First-principles data

A (110) slab of Zr3TaSi2 (zirconium tantalum silicide) [Fmm2, no. 42] (11.3 Å film) was studied in HSE06, where its electronic density of states near the Fermi level (within about 0.2 eV) equals 0.526 states/eV per atom.

Within r2SCAN, a (10-10) slab of TaRu5 intermetallic [P-62m, no. 189] (8.2 Å film) is found to have a surface energy of 3.12 J/m^2.

A (110) slab of Mg5La2Y intermetallic [I4/mmm, no. 139] (10.3 Å film) was studied in PBEsol, where its electronic density of states near the Fermi level (within about 0.2 eV) equals 0.801 states/eV per atom.

Within PBEsol, a (010) slab of La3Co2Ga3 intermetallic [C2/m, no. 12] (10.9 Å film) is found to have a surface energy of 1.40 J/m^2.

Within r²SCAN+SOC, Zr3CP [Cmcm, no. 63] (remark: doubtful: it includes the strain energy of another functional's geometry) is found to have a ΔE_f of -1.21 eV/atom.

A neutral Pt vacancy (site 1 of 4) in Pt4NiCuAl9 [Cm] (45-atom cell) was studied in HSE06, where its electronic density of states near the Fermi level (within about 0.4 eV) equals 0.349 states/eV per atom.

A (100) slab of Au3Ag5 intermetallic [I-4m2, no. 119] (10.2 Å film) was studied in HISS (remark: doubtful: it includes the strain energy of another functional's geometry), where its surface energy equals 0.92 J/m^2.

Within HSE06, Ca2Cu2Si [C2/c] is found to have an electronic density of states near the Fermi level (within about 0.2 eV) of 0.187 states/eV per atom.